Computed values

crystal & space group & functional & remark & result \\
\hline
HfW2N3 & R32 & PET-MAD-S 1.6 (machine-learned potential) & - & c$_{44}$ 172.7 GPa; Poisson's ratio (Hill) 0.242; polycrystalline longitudinal elastic wave velocity v$_{l}$ 6.024 km/s; polycrystalline shear wave velocity 3.513 km/s; θ$_{D}$^el 528.0 K \\
VTi$_{3}$C$_{2}$N$_{2}$ & P4mm, tetragonal & PET-OMAD-S (machine-learned potential) & - & c$_{44}$ 145.9 GPa; Poisson's ratio (Hill) 0.231; polycrystalline longitudinal elastic wave velocity v$_{l}$ 9.546 km/s; polycrystalline shear wave velocity 5.646 km/s; θ$_{D}$^el 885.4 K \\
AgBa$_{2}$LiP$_{2}$ & P-6m2, hexagonal & PET-MAD-S 1.6 (machine-learned potential) & - & c$_{44}$ 31.09 GPa; Poisson's ratio (Hill) 0.211; polycrystalline longitudinal elastic wave velocity v$_{l}$ 4.352 km/s; polycrystalline shear wave velocity 2.634 km/s; θ$_{D}$^el 293.4 K \\
CsKPtH2 & R3m & SevenNet-l3i5 (machine-learned potential) & - & c$_{44}$ 4.65 GPa; Poisson's ratio (Hill) 0.347; polycrystalline longitudinal elastic wave velocity v$_{l}$ 2.243 km/s; polycrystalline shear wave velocity 1.087 km/s; θ$_{D}$^el 116.5 K \\
ZnRh$_{2}$Ir & I4/mmm, tetragonal & SevenNet-0 (machine-learned potential) & doubtful: it relaxed to a cell whose proportions differ from the given one's by over 8% & c$_{44}$ 101.5 GPa; Poisson's ratio (Hill) 0.429; polycrystalline longitudinal elastic wave velocity v$_{l}$ 4.550 km/s; polycrystalline shear wave velocity 1.605 km/s; θ$_{D}$^el 223.9 K \\
AgZrPd2 & P4/mmm & SevenNet-l3i5 (machine-learned potential) & - & c$_{44}$ 32.91 GPa; Poisson's ratio (Hill) 0.420 \\
ZnSnAsSb & R3m & SevenNet-l3i5 (machine-learned potential) & - & c$_{44}$ 8.66 GPa; Poisson's ratio (Hill) 0.362; polycrystalline longitudinal elastic wave velocity v$_{l}$ 3.462 km/s; polycrystalline shear wave velocity 1.612 km/s; θ$_{D}$^el 175.7 K \\
W2V2Ge3Si5 & P4mm & SevenNet-l3i5 (machine-learned potential) & - & c$_{44}$ 106.6 GPa; Poisson's ratio (Hill) 0.327; polycrystalline longitudinal elastic wave velocity v$_{l}$ 6.357 km/s; polycrystalline shear wave velocity 3.224 km/s; θ$_{D}$^el 448.5 K \\